Compound & System & Method & Remark & Result \\
\hline
Pca2₁ HfO₂ with 6.25% Ce on the cation sites & (111) film, +1% epitaxial strain, one Hf₃₀Ce₂O₆₄ SQS supercell & PBEsol & not checked against measurements & calculated band gap E_g (counting any defect levels) 2.05 eV \\
boron-doped AlN, rocksalt phase, doping level 8.33% of cation sites & fully relaxed, single Al₄₄B₄N₄₈ SQS & HSE06 on r²SCAN+rVV10 geometries & this method missed its lab check & calculated band gap E_g (counting any defect levels) 4.72 eV \\
(Al,Y):Hf₀.₅Zr₀.₅O₂, tetragonal P42/nmc, 6.25% Al plus 6.25% Y cation-site substitution with compensating vacancies on 3.12% of O sites & fully relaxed, single Hf₁₄Zr₁₄Al₂Y₂O₆₂ SQS & HSE06 & not checked against measurements; the tetragonal cell is distorted, and is tetragonal only on average & calculated band gap E_g (counting any defect levels) 5.65 eV \\
Pca21-phase ZrO₂ doped with 6.25% Y and 3.12% Ge (cation-site basis) and containing 1.56% compensating O vacancies (O-site basis) & fully relaxed, single Zr₂₉Y₂GeO₆₃ SQS & HSE06 on r²SCAN+rVV10 geometries & not checked against measurements & calculated band gap E_g (counting any defect levels) 5.17 eV \\
tetragonal (P42/nmc) phase of Hf₀.₅Zr₀.₅O₂ doped with Y on 6.25% of cation sites, with 1.56% of the O sites vacant for charge compensation & in-plane lattice fixed to the polar phase's (001) plane at +1% biaxial strain, most stable orientation of this phase, one Hf₁₅Zr₁₅Y₂O₆₃ special quasirandom structure & HSE06 on r²SCAN+rVV10 geometries & not checked against measurements; the tetragonal cell is distorted, and is tetragonal only on average & calculated band gap E_g (counting any defect levels) 5.69 eV \\
La-substituted Al₀.₆₇Sc₀.₃₃N in the layered hexagonal phase, kept flat, with La at 4.17% cation-site occupancy & fully relaxed, single Al₃₀Sc₁₆La₂N₄₈ SQS & r2SCAN & the same calculation in HSE06 missed its lab check & calculated band gap E_g (counting any defect levels) 1.67 eV \\
m-ZrO₂ (space group P21/c) with substitutional La at 12.5% and Si at 6.25% of cation sites plus charge-compensating vacancies at 3.12% of O sites & fully relaxed, single Zr₂₆La₄Si₂O₆₂ SQS & HSE06 & not checked against measurements & calculated band gap E_g (counting any defect levels) 5.20 eV \\
layered hexagonal AlN, held flat, with Zr substituted on 18.8% of cation sites and 6.25% of cation sites left vacant for charge compensation & fully relaxed, single Al₃₆Zr₉N₄₈ SQS & r2SCAN & the same calculation in HSE06 missed its lab check & calculated band gap E_g (counting any defect levels) 2.10 eV \\
wurtzite Al₀.₆₇Sc₀.₃₃N with 8.33% La on the cation sublattice & zero stress, one Al₂₈Sc₁₆La₄N₄₈ SQS supercell, best unconstrained minimum-energy path found for switching 48 f.u. & HSE06 on r²SCAN+rVV10 geometries & - & calculated band gap E_g (at the transition state) 3.54 eV \\
monoclinic (P21/c) Hf0.5Zr0.5O2 with Zn on 3.12% of the cation sites and compensating vacancies on 1.56% of the O sites & stress-free, one quasi-random Zr16Hf15ZnO63 cell & HSE06 & not checked against measurements & calculated band gap E_g (counting any defect levels) 5.43 eV \\
wurtzite AlN with In on 4.17% of the cation sites and Gd on 4.17% of the cation sites & stress-free, one quasi-random Al44In2Gd2N48 cell & HSE06 & this method missed its lab check; 4f levels left out & calculated band gap E_g (counting any defect levels) 4.84 eV \\
wurtzite GaN with Mg on 8.33% of the cation sites and O on 8.33% of the anion sites & stress-free, one quasi-random Ga44Mg4N44O4 cell & HSE06 & this method missed its lab check & calculated band gap E_g (counting any defect levels) 3.14 eV \\
Hf₀.₅Zr₀.₅O₂ in the tetragonal P42/nmc phase with 6.25% germanium substitution on the cation sublattice & in-plane lattice fixed to the polar phase's (001) plane at -1% biaxial strain, most stable orientation of this phase, one Hf₁₅Zr₁₅Ge₂O₆₄ special quasirandom structure & HSE06 on r²SCAN+rVV10 geometries & not checked against measurements & calculated band gap E_g (counting any defect levels) 6.01 eV \\
polar Pca2₁ Hf₀.₅Zr₀.₅O₂ containing La on 6.25% of cation sites together with compensating O-site vacancies on 1.56% of O sites & film orientation (111), biaxial strain -1%, one Hf₁₅Zr₁₅La₂O₆₃ SQS, switching path: uniform, via Pbcm, oxygen through the cation planes & HSE06 on r²SCAN+rVV10 geometries & - & calculated band gap E_g (at the transition state) 5.02 eV \\
polar Pca2₁ HfO₂ containing Ca on 3.12% of cation sites together with compensating O-site vacancies on 1.56% of O sites & in-plane lattice fixed to the polar phase's (111) plane at +2% biaxial strain, most stable orientation of this phase, one Hf₃₁CaO₆₃ special quasirandom structure & PBEsol & not checked against measurements & calculated band gap E_g (counting any defect levels) 3.65 eV \\
Ca and V co-doped wurtzite AlN (4.17% and 2.08% of cation sites, respectively) & fully relaxed, single Al₄₅Ca₂VN₄₈ SQS & HSE06 on r²SCAN+rVV10 geometries & this method missed its lab check & calculated band gap E_g (counting any defect levels) 2.52 eV \\
wurtzite AlN with compensating vacancies on 4.17% of the cation sites and compensating vacancies on 4.17% of the N sites & stress-free, Al46N46 cell, lowest unconstrained path found for polarization reversal in 48 formula units & HSE06 on r²SCAN+rVV10 geometries & - & calculated band gap E_g (at the transition state) 3.52 eV \\
antipolar orthorhombic (Pbca) ZrO2 with Ni on 6.25% of the cation sites and compensating vacancies on 3.12% of the O sites & stress-free, one quasi-random Zr30Ni2O62 cell & HSE06 on r²SCAN+rVV10 geometries & not checked against measurements & calculated band gap E_g (counting any defect levels) 4.42 eV \\
tetragonal P42/nmc phase of Hf₀.₅Zr₀.₅O₂ with Ge on 3.12% of the cation sublattice and charge-uncompensated vacancies on 1.56% of the O sublattice & fully relaxed, single Zr₁₆Hf₁₅GeO₆₃ SQS & HSE06 & not checked against measurements; the tetragonal cell is distorted, and is tetragonal only on average & calculated band gap E_g (counting any defect levels) 4.01 eV \\
monoclinic P21/c HfO₂ & epitaxially strained to the (111) plane of the polar phase at 0% biaxial strain, in its own lowest-energy orientation & HSE06 on r²SCAN+rVV10 geometries & not checked against measurements; the monoclinic phase is strongly distorted & calculated band gap E_g 6.30 eV \\
wurtzite AlN with 20.8% B on the cation sublattice & fully relaxed, single Al₃₈B₁₀N₄₈ SQS & HSE06 on r²SCAN+rVV10 geometries & this method missed its lab check & calculated band gap E_g (counting any defect levels) 5.78 eV \\
oxygen-deficient monoclinic ZrO₂ (P21/c) with Y at a cation fraction of 12.5%, compensating vacancies at 3.12% of the oxygen positions and plane-by-plane dopant filling of contiguous cation planes normal to the polar cell's b axis & no external stress, supercell composition Zr₂₈Y₄O₆₂ & PBEsol & not checked against measurements & calculated band gap E_g (counting any defect levels) 3.55 eV \\
bilayer of α-In2Se3-type In2S3 (fourfold side down) in AbBcA BcCaB stacking & stacking sequence read from the bottom up, capital letters denote anions & rev-vdW-DF2 with spin-orbit coupling & not checked against measurements; rough, as the gap is nearly or fully closed; a layer's own planes slip at some shifts, so it may keep its form only by symmetry & calculated band gap E_g 0.01 eV \\
Al₀.₇₅Sc₀.₂₅N with dual cation substitution by Ca (2.08%) and Hf (2.08%) in the layered-hexagonal (h-BN-type) phase, layers held planar & fully relaxed, single Al₃₄Sc₁₂HfCaN₄₈ SQS & HSE06 on r²SCAN+rVV10 geometries & this method missed its lab check & calculated band gap E_g (counting any defect levels) 3.06 eV \\